Calculated properties

## beta-TaNO (space group P21/c), (100) surface, 14.7 Å film
GGA-PBEsol results
electron affinity χ: 5.23 eV